formula  space group  theory  μ_0M_s [T]  P(E_F) [%]
Sr2NiCoO6  I4/mmm  r2SCAN+U  0.33  43